Computed values

HfTa(PO4)3 (R3c) / r2SCAN / minimum P–O interatomic distance: 1.51 angstrom / minimum Ta–O interatomic distance: 1.95 angstrom / minimum Hf–O interatomic distance: 2.04 angstrom
ZnMg16Sr2 (R3m, #160) / r2SCAN / C11: 67.1 GPa / C12: 20.4 GPa / C13: 14.9 GPa / C33: 77.3 GPa / C44: 20.5 GPa / C14: -1.4 GPa
AuMn4GeC2 (P-6m2, #187) / r2SCAN / average volume of manganese atoms by Bader partitioning: 9.4 Å³ / average volume of gold atoms by Bader partitioning: 19.7 Å³ / average volume of germanium atoms by Bader partitioning: 16.9 Å³ / average volume of carbon atoms by Bader partitioning: 9.7 Å³
BiSe2 (C2/m) / r2SCAN+rVV10 / C44: 6.1 GPa / C55: 13.1 GPa / C66: 25.8 GPa / C15: -5.6 GPa / C25: -3.0 GPa / C35: -12.7 GPa
WBa3O6 (R-3, #148) / r2SCAN / effective mass of electrons in the (001) plane: 1.1 m_0 / me*[001]: 1.3 m_0
ZnAg2F8 (P21/c, #14) / r2SCAN / conduction-band effective mass: 1.50 m_0
Pb2BaF6 (C2/m, #12) / r2SCAN / density of states effective mass for electrons: 2.1 m_0 / 300 K effective density of conduction-band states NC: 7.4e+19 cm⁻³ / splitting between the lowest and second-lowest conduction bands: 0.31 eV / mh*: 4.2 m_0 / valence-band density-of-states effective mass: 7.1 m_0 / NV (300 K): 4.7e+20 cm⁻³
Pt2Pb4Sb2O13 (Imm2, #44) / r2SCAN with spin–orbit coupling / valence-band spin-splitting energy: 0.00 meV / spin-orbit-induced spin splitting in the conduction band: 0.00 meV
Re2AgKO8 (C2/m, #12) / r2SCAN / average volume of potassium atoms by Bader partitioning: 20.7 Å³ / average volume of silver atoms by Bader partitioning: 18.8 Å³ / average volume of rhenium atoms by Bader partitioning: 11.6 Å³ / average volume of oxygen atoms by Bader partitioning: 16.8 Å³
ZnAg3La (I4mm, #107) / r2SCAN / electric field gradient (EFG) Vzz at lanthanum nuclei: 0.86 ×10²¹ V/m² / EFG asymmetry (La): 0.00 / absolute value of eQV_zz/h at the lanthanum nucleus: 4.28 MHz / highest pure quadrupole resonance frequency of lanthanum: 0.916 MHz / electric field gradient (EFG) Vzz at zinc nuclei: -2.17 ×10²¹ V/m² / EFG asymmetry (Zn): 0.00
Y3Mg3AgZn2 (P-62m) / r2SCAN / heat of formation: -0.31 eV per atom
eta-Cu2Ti4O / r2SCAN / ε2^inter(0.5 eV): 48 / ε2^inter(0.75 eV): 38 / ε2^inter(1 eV): 30 / ε2^inter(1.25 eV): 30 / ε2^inter(1.5 eV): 28 / ε2^inter(2 eV): 20
In3SbTe2 (I4/mmm, #139) / r2SCAN+rVV10 / volume per atom: 28.8 Å³/atom
Zn2Mg2Ca3 (C2/m, #12) / r2SCAN / electric field gradient (EFG) Vzz at magnesium nuclei: -0.30 ×10²¹ V/m² / EFG asymmetry (Mg): 0.83 / absolute value of eQV_zz/h at the magnesium nucleus: 1.46 MHz / highest pure quadrupole resonance frequency of magnesium: 0.398 MHz / electric field gradient (EFG) Vzz at zinc nuclei: -1.47 ×10²¹ V/m² / EFG asymmetry (Zn): 0.92
AlIn2MgSr (I-4m2, #119) / r2SCAN / Re εr at 633 nm wavelength: 1.7 / Im(ε) at 633 nm: 32
Sc2K3SbTe6 (C2/m, #12), Mössbauer signal from 121Sb nuclei / r2SCAN+rVV10 / chemical isomer shift of antimony with respect to InSb: -6.97 mm/s / e²qQ for Sb: 1.40 mm/s / electric field gradient (EFG) Vzz at antimony nuclei: -3.20 ×10²¹ V/m² / EFG asymmetry (Sb): 0.02
ZnCoHf (Cmcm, #63) / r2SCAN / C11: 249 GPa / C12: 129 GPa / C13: 120 GPa / C22: 230 GPa / C23: 107 GPa / C33: 265 GPa
LiGd(CO3)2 (C2/c) / r2SCAN / density of states effective mass for electrons: 28 m_0 / 300 K effective density of conduction-band states NC: 3.7e+21 cm⁻³ / energy separation to the next conduction band of the same spin: 0.00 eV / exchange splitting between the conduction band minima of the two spin channels: 1.25 eV / mh*: 2.7 m_0 / valence-band density-of-states effective mass: 1.8 m_0
NaK5F6 (C2/m, #12) / HSE06 / calculated smallest direct band-gap energy Eg,dir: 8.22 eV / calculated band gap including spin-orbit coupling: 8.20 eV
RhSb2 (Pnnm, #58) / r2SCAN / bulk resistivity times mean free path along the axis where the product is largest: 57.0 ×10⁻¹⁶ Ω m²
Ti5B2Te (I4/mcm, #140) / r2SCAN / Weiss constant θ: 30 K
Zn8IrNi2 (C2/m, #12) / r2SCAN / Re εr at 633 nm wavelength: -2.5 / Im(ε) at 633 nm: 17
MoCdPoO6 (P-421m, #113) / r2SCAN+rVV10 / valence-band hole effective mass within the ab plane: 3.8 m_0 / effective hole mass along the crystallographic c axis: 1.1 m_0
FeCsP2O7 (P21/c, #14) / r2SCAN+U shifted to the HSE06 gap / direct optical absorption onset E_onset at 1 μm⁻¹: 4.02 eV / calculated onset energy in excess of the band gap Eg: 0.07 eV / direct optical absorption onset E_onset at 10 μm⁻¹: 4.25 eV / optical absorption coefficient for vertical transitions at a wavelength of 589 nm: 0.00 per μm / ideal solar cell efficiency for a 0.5 μm thick absorber with direct absorption only: 0.0 %